First-principles data

At the RPBE-D3//r²SCAN+rVV10 level, NH₂(ads) on bare monoclinic-phase WO₃(001) (adsorbed without dissociation, 0.92/nm²) (remark: not checked against measurements) shows an E_slab+ads − E_slab − E_ads,free of -0.93 eV.
According to optB88-vdW//rev-vdW-DF2, Ru(C6H6)(chd) adsorbed on Ru(10-15) precovered with 5.9 NH per nm² (1.69 nm² cell, chd: 1,3-cyclohexadiene) (remark: the same calculation in rev-vdW-DF2 missed its lab check on clean surfaces; the layer rearranges into a higher form than its reference, and a lower one may exist; the search may have missed a lower arrangement of the layer) has a chemisorption or physisorption energy (negative if bound) of -2.12 eV.
According to r²SCAN+rVV10//rev-vdW-DF2, PH₃ adsorbed on the Al-terminated Ni₂Al₃(101̄1) surface (remark: the same calculation in rev-vdW-DF2 missed its lab check) has a chemisorption or physisorption energy (negative if bound) of -0.78 eV.
At the optB88-vdW//rev-vdW-DF2 level, HCl on Al/Rh-terminated RhAl(110) with 7.9 preadsorbed P atoms/nm² (periodic surface cell of 1.01 square nanometres) (remark: the same calculation in rev-vdW-DF2 missed its lab check on clean surfaces; the layer has a lower arrangement that the search missed; the search may have missed a lower arrangement of the layer) shows a chemisorption or physisorption energy (negative if bound) of -0.43 eV.
At the RPBE//rev-vdW-DF2 level, chd adsorbed on Mo(110) precovered with 5.3 I per nm² (1.12 nm² cell, chd: 1,3-cyclohexadiene) (remark: the same calculation in rev-vdW-DF2 missed its lab check on clean surfaces; the layer rearranges into a higher form than its reference, and a lower one may exist) shows a chemisorption or physisorption energy (negative if bound) of 1.89 eV and a coverage-induced change in adsorption energy from the clean surface (positive if weaker) of 2.89 eV.
At the ωB97M-V//r²SCAN+rVV10 level, Ta(NtBu)(NEt2)3 adsorbed on bare Si0.5Ge0.5(100), with buckled dimers (p(2×2)) (adsorbed without dissociation, 0.41/nm²) (remark: the same calculation in r2SCAN+rVV10 missed its lab check; partly dissociated, with a bond stretched by over 18%; one random arrangement of the alloy) shows an E_slab+ads − E_slab − E_ads,free of -2.93 eV.
At the RPBE//rev-vdW-DF2 level, SiH3CH3 adsorbed on Si-terminated TaSi2(10-12) precovered with 15.7 F per nm² (1.53 nm² cell) (remark: the same calculation in rev-vdW-DF2 missed its lab check on clean surfaces; the surface itself rearranges; the layer rearranges into a lower form than its reference; the layer has a lower arrangement that the search missed; the search may have missed a lower arrangement of the layer; may include a further rebuilding of the surface) shows a chemisorption or physisorption energy (negative if bound) of 0.73 eV.
At the r²SCAN+rVV10 level, OH adsorbed on Co(0001) precovered with 1 ML H in fcc hollows (adsorbed without dissociation, 1.19/nm²) (remark: not checked against measurements; at best metastable, as a reacted form is lower in r2SCAN+rVV10; a bond of the surface opens) shows an E_slab+ads − E_slab − E_ads,free of -2.18 eV.
According to RPBE-D3//r²SCAN+rVV10, NO adsorbed on hydroxylated β-Ga2O3(010), with 5.8 terminal OH and 5.8 bridging OH per nm² (coverage 0.73 per nm², intact) (remark: not checked against measurements) has an E_slab+ads − E_slab − E_ads,free of -0.20 eV.
According to optB88-vdW//rev-vdW-DF2, vtms adsorbed on Al/Cu-terminated η2-CuAl(001) (axes b < c < a) (vtms: vinyltrimethylsilane, SiC5H12) (remark: the same calculation in rev-vdW-DF2 missed its lab check) has a chemisorption or physisorption energy (negative if bound) of -1.82 eV and a ΔE_form with CH₄, SiH₄ and H₂ gases as the energy reference of 1.26 eV.
At the optB88-vdW//rev-vdW-DF2 level, SiH₄ adsorbed on silicon-terminated IrSi(011) (lattice axes b < a < c) with a precoverage of 8.9 Cl per nm² (periodic surface cell of 1.57 square nanometres) (remark: the same calculation in rev-vdW-DF2 missed its lab check on clean surfaces) shows a chemisorption or physisorption energy (negative if bound) of -0.27 eV.
According to rev-vdW-DF2, TiCl4 adsorbed on Al-terminated γ-TiAl(110) precovered with 17.5 Al per nm² (periodic surface cell of 1.37 square nanometres) (remark: this method missed its lab check on clean surfaces) has a chemisorption or physisorption energy (negative if bound) of -0.86 eV and a coverage-induced change in adsorption energy from the clean surface (positive if weaker) of 1.58 eV.
According to rev-vdW-DF2, SiH2(NEt2)2 adsorbed on bare Pt(111) (adsorbed without dissociation, 0.60/nm²) (remark: the same calculation in r2SCAN+rVV10 missed its lab check; at best metastable, as a reacted form is lower in r2SCAN+rVV10) has an E_slab+ads − E_slab − E_ads,free of -1.35 eV.
According to r²SCAN+rVV10, RuCp2 adsorbed on hydroxylated α-Al2O3(1-102), with 4.1 terminal OH and 4.1 bridging OH per nm² (coverage 0.82 per nm², intact) (remark: not checked against measurements) has an E_slab+ads − E_slab − E_ads,free of -0.81 eV.
At the ωB97M-V//r²SCAN+rVV10 level, Ti(NMe2)4 adsorbed on a free monolayer of WS2 (adsorbed without dissociation, 0.72/nm²) (remark: not checked against measurements) shows an E_slab+ads − E_slab − E_ads,free of -0.81 eV.
At the RPBE//rev-vdW-DF2 level, BH₃ on Cl-precovered Rh(211) (5.6 Cl/nm²) (periodic surface cell of 1.07 square nanometres) (remark: the same calculation in rev-vdW-DF2 missed its lab check on clean surfaces) shows a chemisorption or physisorption energy (negative if bound) of -0.91 eV and a coverage-induced change in adsorption energy from the clean surface (positive if weaker) of 1.25 eV.
According to rev-vdW-DF2, Co(CO)₃(NO) on Al/Co-terminated CoAl(110) with 14.3 preadsorbed Al atoms/nm² (periodic surface cell of 0.91 square nanometres) (remark: this method missed its lab check on clean surfaces; the surface itself rearranges; the layer rearranges into a lower form than its reference; an adsorbed state may be short-lived) has a chemisorption or physisorption energy (negative if bound) of -2.87 eV and a coverage-induced change in adsorption energy from the clean surface (positive if weaker) of -0.02 eV.
At the optB88-vdW//rev-vdW-DF2 level, SiH₂Cl₂ on the Si-terminated tetragonal WSi₂(112) surface at an initial O coverage of 14.5 atoms/nm² (periodic surface cell of 1.24 square nanometres) (remark: the same calculation in rev-vdW-DF2 missed its lab check on clean surfaces; the surface itself rearranges; it may split as it lands; the layer has a lower arrangement that the search missed; may include a further rebuilding of the surface) shows a chemisorption or physisorption energy (negative if bound) of -0.52 eV and a coverage-induced change in adsorption energy from the clean surface (positive if weaker) of -0.06 eV.
At the HSE06-D3//r²SCAN+rVV10 level, Zr(NEtMe)4 adsorbed on bare In0.5Ga0.5As(110) (coverage 0.51 per nm², intact) (remark: the same calculation in r2SCAN+rVV10 missed its lab check; the alloy is an ordered stand-in) shows an E_slab+ads − E_slab − E_ads,free of -2.33 eV.
According to RPBE//rev-vdW-DF2, SiH₄ adsorbed on silicon-terminated RhSi(011) with the MnP structure (lattice axes b < a < c) and a precoverage of 8.8 Cl per nm² (periodic surface cell of 1.58 square nanometres) (remark: the same calculation in rev-vdW-DF2 missed its lab check on clean surfaces) has a chemisorption or physisorption energy (negative if bound) of 0.23 eV.
According to rev-vdW-DF2//r²SCAN+rVV10, BF₃ on unpassivated GaAs(110) (adsorbed without dissociation, 0.74/nm²) (remark: the same calculation in r2SCAN+rVV10 missed its lab check) has an E_slab+ads − E_slab − E_ads,free of -0.39 eV.
According to optB88-vdW//rev-vdW-DF2, N(CH₃)₃ at Al-terminated ZrAl₃(110) (D0₂₃ phase) (remark: the same calculation in rev-vdW-DF2 missed its lab check) has a chemisorption or physisorption energy (negative if bound) of -1.20 eV and a ΔE_form with CH₄, NH₃ and H₂ gases as the energy reference of 1.42 eV.
At the optB88-vdW//rev-vdW-DF2 level, adsorbed SiHCl₃ on CoSi(100) (mixed Co/Si termination, PF₃ precoverage 4.3 nm⁻²) (periodic surface cell of 1.17 square nanometres) (remark: the same calculation in rev-vdW-DF2 missed its lab check on clean surfaces; an adsorbed state may be short-lived) shows a chemisorption or physisorption energy (negative if bound) of -0.81 eV.
According to rev-vdW-DF2, Ni(PF3)4 adsorbed on Al/Ni-terminated NiAl(110) precovered with 2.4 CH3 per nm² (1.64 nm² cell) (remark: this method missed its lab check on clean surfaces) has a chemisorption or physisorption energy (negative if bound) of -0.50 eV and a coverage-induced change in adsorption energy from the clean surface (positive if weaker) of -0.05 eV.
According to ωB97M-V//r²SCAN+rVV10, AsH₃ on the fluorinated (111) surface of bixbyite Y₂O₃ carrying 3.1 bridging F atoms per nm² (adsorbed without dissociation, 0.52/nm²) (remark: not checked against measurements) has an E_slab+ads − E_slab − E_ads,free of -0.53 eV.
According to optB88-vdW//rev-vdW-DF2, SiH2I2 adsorbed on Ni-terminated δ-Ni2Si(100) (axes b < a < c) precovered with 13.4 Si per nm² (1.05 nm² cell) (remark: the same calculation in rev-vdW-DF2 missed its lab check on clean surfaces) has a chemisorption or physisorption energy (negative if bound) of -0.73 eV.
According to RPBE//rev-vdW-DF2, atomic F on the mixed Co/Si-terminated CoSi₂(110) surface (remark: the same calculation in rev-vdW-DF2 missed its lab check) has a chemisorption or physisorption energy (negative if bound) of -4.60 eV and a reaction energy of formation from gaseous HF and gaseous H₂ of -0.92 eV.
At the rev-vdW-DF2 level, SiCl3N(C(CH3)(NCH(CH3)2))(CH(CH3)2) adsorbed on Ni/Si-terminated NiSi(010) (axes b < a < c) (remark: this method missed its lab check; a lower, chelated state may have been missed) shows a chemisorption or physisorption energy (negative if bound) of -1.31 eV and a formation energy with gas-phase CH₄, NH₃, SiH₄, HCl and H₂ molecules as reference of 2.41 eV.
According to HSE06-D3//r²SCAN+rVV10, SiF₄ on Si(111) terminated by one Cl atom per surface Si atom (adsorbed without dissociation, 0.87/nm²) (remark: not checked against measurements) has an E_slab+ads − E_slab − E_ads,free of -0.18 eV.
According to RPBE//rev-vdW-DF2, NO adsorbed on Ir(100) (remark: the same calculation in rev-vdW-DF2 missed its lab check) has a chemisorption or physisorption energy (negative if bound) of -2.00 eV and a ΔE_form with NH₃, H₂O and H₂ gases as the energy reference of 2.09 eV.
At the ωB97M-V//r²SCAN+rVV10 level, atomic N adsorbed on a free monolayer of MoSe₂ (adsorbate surface density 0.66 × 10¹⁸ m⁻²) (remark: not checked against measurements; at best metastable, as a reacted form is lower in r2SCAN+rVV10) shows an E_slab+ads − E_slab − E_ads,free of -1.61 eV and an Ead referenced to 0.5 N₂ of 3.40 eV.
According to rev-vdW-DF2, MeCpH adsorbed on Si-terminated ZrSi2(021) (axes c < a < b) (MeCpH: 1-methylcyclopentadiene) (remark: this method missed its lab check) has a chemisorption or physisorption energy (negative if bound) of -1.50 eV and a reaction energy of formation from gaseous CH₄ and gaseous H₂ of 4.97 eV.